1,2,4-triazole adsorbed on Ru(0001), with a quarter layer of O in hcp hollows (2×2), intact molecule, surface coverage 0.99 nm^-2 | rev-vdW-DF2 (remark: not checked against measurements) | adsorption energy (negative if bound): -1.61 eV
(2×1)-reconstructed Si(100) surface with one Si–OH and one Si–H per dimer, all Si–OH on the same side of the row, C atom (bonded to 3 H and In; one of 3 alike) of intact adsorbed InMe3, adsorption density 0.85 nm⁻² | r2SCAN on r2SCAN+rVV10 geometries | Bader charge of C (ground state): -0.38 e | Bader charge of C (with the core hole, counting its charge): -1.20 e | adsorbate's gain of Bader electrons with the core hole (which overstates the charge transfer): 0.08 | range of the initial-state C 1s shifts over the like atoms (highest less lowest): 0.19 eV
monoclinic Al3N4Y (space group Cm), Si on the Al site, chemically ordered alloy, 2a site, 4 N neighbors, mean bond length 1.96 Å | hybrid DFT (HSE06) (remark: the host's gap may be too narrow; this method missed its lab check) | transition level above valence band (+1/-1): 3.61 eV | transition level below conduction band (+1/-1): 0.13 eV
theta-Al2O3, F on the O site, charge 0, spin 1/2, on the O site with 3 Al at a mean 1.79 Å, about Cs symmetry, nucleus: Al with 6 O at 1.87 to 2.00 Å, 3.35 Å from the atom with the most spin, mean of 2 alike | hybrid DFT (HSE06) (remark: this charge is never the stable one; the isotropic part lacks core polarization) | isotropic ²⁷Al hyperfine coupling a: 18.1 MHz | axial ²⁷Al hyperfine coupling b (A∥ = a + 2b): 1.06 MHz
initially bare bixbyite Y2O3(111) surface at an adsorbed HCl coverage of 1.5 nm⁻², reaction HCl(g) → HCl(surface, split or whole), surface unit cell of 1.94 nm² | RPBE//r2SCAN+rVV10 (remark: not checked against measurements) | mean reaction energy (from zero up to this coverage): -2.61 eV | mean reaction energy (from 0.5 per nm² up to this coverage): -2.56 eV
12.5% Ce-substituted polar orthorhombic ZrO2 (space group Pca21), clustered dopant configuration, no external stress, supercell composition Zr28Ce4O64 | r2SCAN+rVV10 | mean Bader charge of Ce: 2.42 e | mean Bader charge of Zr: 2.69 e | mean Bader charge of O: -1.33 e
amorphous InGaZnO4 (cooled at 3 K/ps), Ga atom (neighbours O at 1.79, 1.83 and 1.89 Å; H at 1.58 Å; nearest metal Zn at 2.90 Å; 1.58 Å from the defect) at interstitial H (charge -1; as H on metal; nearest metals Ga at 1.6 Å, Zn at 2.0 Å, Ga at 2.7 Å, Ga at 2.8 Å and Zn at 3.0 Å) | r2SCAN ΔSCF (remark: not checked against measurements; a learned potential made the glass; usually not the lowest form at this charge; without the cell's charged background, about 0.2 eV higher per unit of positive charge) | core-level Ga 2p binding-energy shift (relative to its element's mean in the defect-free film): -0.21 eV
D022 Al3V (space group I4/mmm), r²SCAN geometry | DFT (PBEsol) | mean Fermi velocity: 2.55 ×10⁵ m/s
gas-phase reaction Hf(CH3)2Cp2 + SiF(OSiH3)3 → Hf(CH3)Cp2F + Si(CH3)(OSiH3)3, second reactant: a molecular model of a fluoride; surface modeled: silica | ωB97X-D3(BJ) | activation entropy at 298 K and 1 bar (from separated reactants, singlet path): -226.5 J/(mol K) | zero-point contribution to the activation enthalpy (from separated reactants, singlet path): 9.5 kJ/mol
cubic Rh (space group Fm-3m), substitutional W | DFT (r2SCAN) | relaxation volume (216-site supercell): 1.9 Å³ | distance from the defect atom to the nearest Rh atom: 2.67 Å | Bader charge of the W defect atom: 1.19 e
Ir(111), with a quarter layer of O in fcc hollows (2×2), Zr atom (bonded to 3 N and 5 C, and to O of the surface) of intact adsorbed ZrCp(NMe2)3, coverage 0.98 per nm² | RPBE ΔSCF on r2SCAN+rVV10 geometries (remark: not checked against measurements; less sure for a transition metal in a compound) | core-level Zr 3d5/2 binding-energy shift (relative to Zr bonded to 3 N and 5 C in gaseous ZrCp(NMe2)3, after adding the adsorbate-free surface's work function): 0.50 eV
loss of a neutral Bi atom on electron ionization of gaseous Bi(SiH3) to leave SiH3⁺ and 2 free electrons | PBE0-D3(BJ)//ωB97X-D3(BJ) (remark: not checked against measurements) | thermochemical threshold energy at 0 K: 10.26 eV
one fluorine atom incorporated on the scandium sublattice in the outermost plane of the scandium-terminated (010) face of ScSi, axes c < a < b, F relaxes off the site | rev-vdW-DF2 (remark: run without spin, though it may be magnetic; metastable, as the impurity lies over 1 eV lower away from the site) | height of F above the clean surface's top atoms: -1.47 Å | displacement of F from the lattice site: 1.53 Å | distance from F to the nearest Si: 1.88 Å | distance from F to the nearest Sc: 2.17 Å | Bader charge of F: -0.92 e | largest displacement of a host atom: 0.23 Å
alpha-GaN, K on the Ga site | hybrid DFT (HSE06) (remark: the host's gap may be too narrow) | transition level above valence band (+1/0): 0.78 eV | transition level below conduction band (+1/0): 2.43 eV | transition level above valence band (0/-1): 1.07 eV | transition level below conduction band (0/-1): 2.14 eV | transition level above valence band (-1/-2): 1.52 eV | transition level below conduction band (-1/-2): 1.69 eV
gaseous RuBr(CO)4, name: bromotetracarbonylruthenium | r2SCAN-D4//ωB97X-D3(BJ) (remark: not checked against measurements) | vertical ionization energy: 7.90 eV | adiabatic ionization energy: 7.70 eV | vertical electron affinity: 2.25 eV | adiabatic electron affinity: 2.91 eV | anion vertical detachment energy: 3.74 eV
α-cristobalite SiO2(101) with 4.9 single silanols per nm², C atom (in a molecule with no bond to the surface; bonded to 3 H and Hf) of intact adsorbed Hf(MeCp)2Me(OMe), coverage 0.61 per nm² | PBEsol ΔSCF on r2SCAN+rVV10 geometries (remark: its lab check passed, but had no case like this) | core-level C 1s binding energy (from the vacuum level of the adsorbate-free surface, calibrated to one measured line): 288.59 eV
O vacancy near the interface of Hf0.5Zr0.5O2 on SiO2 on Si(001), 1.8 Å into the amorphous Hf0.5Zr0.5O2 from interface 3, the second interface of SiO2 with Hf0.5Zr0.5O2, at a site bonded to 1 Hf + 1 Si | TASK (remark: one site in one model; not converged with the cell's size; a lower structure may be missing; the same calculation in HSE06 missed its lab check) | effective correlation energy U (charge +1): -2.79 eV
4H-CSi, silicon–carbon divacancy, 4H polytype, charge 0, spin 1, on the hexagonal site of Si and the quasi-cubic site of C, about Cs symmetry, nucleus: C with 4 Si at 1.88 to 1.90 Å, 2.98 Å from the atom with the most spin | DD-PBE0 on HSE06 geometries (remark: the ground state is unsure) | isotropic ¹³C hyperfine coupling a: 7.64 MHz | axial ¹³C hyperfine coupling b (A∥ = a + 2b): 1.60 MHz | net spin on the atom (in its Voronoi cell): 0.030 electrons
baddeleyite-type HfO2, interstitial H atom paired with N on the O site, charge -1, spin 1/2, on the O site with 3 Hf at a mean 2.08 Å, about C1 symmetry, nucleus: O with 4 Hf at 2.11 to 2.26 Å, 2.2 Å from the atom with the most spin | hybrid DFT (HSE06) (remark: this charge is never the stable one) | principal ¹⁷O hyperfine value (smallest in size): 4.01 MHz | principal ¹⁷O hyperfine value (middle in size): 5.71 MHz | principal ¹⁷O hyperfine value (largest in size): -12.8 MHz | core-polarization part of the isotropic ¹⁷O hyperfine coupling: 3.00 MHz
gaseous Bi(OtBu), name: (tert-butoxo)bismuth | ωB97M-V//ωB97X-D3(BJ) | change in the cation's energy on relaxing from the neutral's geometry: -0.15 eV | change in the anion's energy on relaxing from the neutral's geometry: -0.10 eV
aqueous-phase ligand exchange [Cu(H2O)6]²⁺ + C4H4O5²⁻ → [Cu(C4H4O5)(H2O)5] + H2O, ligand, in any protonation state: L-malate | ωB97M-V/SMD//B3LYP-D4 with no outer waters (remark: this method missed its lab check; the method's mean absolute error on like measurements is 8.1 log units) | log10 of the binding constant at 25 °C: 13.7 | standard Gibbs energy of reaction at 25 °C: -78.0 kJ/mol
bare (100) face of W, one impact of a neutral 25 eV He atom, incident along the normal, on a line that passes 1.46 Å from W at the top and 1.59 Å from W at the top, slab at 0 K | RPBE molecular dynamics (remark: not checked against measurements; the slab relaxed to another structure in this functional; one trajectory, not a mean) | kinetic energy of the reflected He: 17.23 eV | share of its energy that the reflected He keeps: 68.9 %
a-InGaZnO (In:Ga:Zn = 1:3:6), O atom (bonded to 3 Ga; 3.11 Å from the defect) at an O vacancy (charge +2; the missing O was bonded to 1 Ga and 2 Zn; nearest metals Zn at 1.9 Å, Ga at 2.4 Å, Zn at 2.5 Å, Ga at 2.8 Å and Zn at 3.6 Å) | LAK on r2SCAN geometries (remark: such values missed their lab check; a learned potential made the glass) | quadrupole coupling C_Q of ¹⁷O: 5.02 MHz
Mo(110), with half a layer of O in threefold hollows (2×1), reaction H2 → H* + H* (on the surface's metal atoms), 1.12 nm² cell | optB88-vdW//r2SCAN+rVV10 (remark: not checked against measurements) | reaction energy (from the separated reactants to the adsorbed products): -0.67 eV
HfO2:Lu (Pca2₁, 12.5% cation-site substitution, 3.12% of O sites vacant for charge balance), zero stress, one Hf28Lu4O62 special quasirandom structure (SQS) | r2SCAN+rVV10 | mean static permittivity (at fixed strain): 21.9 | static permittivity along the long axis a (at fixed strain): 18.9 | static permittivity along b (at fixed strain): 21.9 | static permittivity along the polar axis c (at fixed strain): 25.1
a-InGaZnO (In:Ga:Zn = 1:1:4), H atom (of a hydroxyl; nearest O at 0.980 and 2.08 Å; its O has Zn at 1.96 Å (which has 4 O), Zn at 2.01 Å (4 O), In at 2.36 Å (5 O)) at interstitial H (charge +1; as a hydroxyl; nearest metals Zn at 2.3 Å, Zn at 2.4 Å, Zn at 2.5 Å, Zn at 2.6 Å and In at 2.7 Å) | HSE06 on r2SCAN geometries (remark: such values missed their lab check, which had only other elements; a learned potential made the glass) | quadrupole coupling C_Q of ²H: 0.252 MHz | field-gradient asymmetry η: 0.02
La2O3 (space group P-3m1), A-type structure, in shear on (10-11) along [-12-10], other stresses relaxed | DFT (r2SCAN) (remark: the indices depend on the axes' setting, which may be turned 180° about c from the usual one) | strain normal to the plane (at 1.4% shear strain): 0.0 % | strain normal to the plane (at 3.5% shear strain): 0.0 % | strain normal to the plane (at 7% shear strain): 0.1 % | strain normal to the plane (at 10.5% shear strain): 0.2 % | strain normal to the plane (at 14% shear strain): 0.3 % | strain normal to the plane (at 17.5% shear strain): 0.5 %
phosphosilicate glass with one P to eight Si (modelled as Si32P4O74), reaction P=O + NH3 → P(NH2)-OH of one molecule with one P=O bond, at one 1.45 Å bond picked for a low transition state, with the attacked P bonded to 4 O, and the double bond's O to 1 P | rev-vdW-DF2 on r2SCAN+rVV10 geometries (remark: barely checked against measurements; the glass is a bond-switching model; probably about 0.2 eV too low, to judge by coupled cluster on molecules) | transition-state energy (relative to the free gas and the empty glass): 1.09 eV
Al (space group Fm-3m), cleavage through a sheet of Ni on Al sites in the (111) plane, 3.63 Ni per nm² or 1 per 4 primitive cells of the plane, neutral cell, cut between atomic planes 2.30 Å apart, with Ni on the relaxed surface after cleaving | DFT (r2SCAN) | Bader charge of Ni: -1.47 e | shortest Ni-Al distance: 2.475 Å | height of Ni above the outermost host atom: -0.37 Å
gas-phase reaction Al(N(CH3)2)3 → AlH(N(CH3)2)2 + CH3NCH2 | ωB97M(2)//PBE0-D3(BJ) (remark: not checked against measurements) | reaction enthalpy at 298 K: 165.9 kJ/mol
Si-O scission by HF with H3PO4 (aqueous, SiO2 modeled as the cluster Si(OH)2F-OSi(OH)3), 3 additional explicit water molecules, 1 M preassociated etchant, associative pathway | ωB97M-V/C-PCM//B3LYP-D4 (remark: this method missed its lab check) | Gibbs energy barrier at 25 °C (largest rise from the reactants or any minimum reached first): 55.1 kJ/mol | log10 of the Eyring rate per bond in s⁻¹ (25 °C, 1 mol/L of preassociated etchant): 3.1
bare C54-TiSi2(001), F atom (bonded to Ti of the surface; one of 2 alike) of reacted XeF2 (split into Xe (on Ti) and 2 × F (on Ti)), coverage 0.64 per nm² | r2SCAN ΔSCF on r2SCAN+rVV10 geometries (remark: not checked against measurements; the thin slab distorts; the surface is metastable, as it has a lower form; other products may be lower) | core-level F 1s binding-energy shift (relative to F bonded to Xe in gaseous XeF2, after adding the adsorbate-free surface's work function): -3.82 eV | initial-state part of the F 1s shift (relative to F bonded to Xe in gaseous XeF2, after adding the adsorbate-free surface's work function): -1.27 eV | final-state (screening) part of the F 1s shift (relative to F bonded to Xe in gaseous XeF2, after adding the adsorbate-free surface's work function): -2.55 eV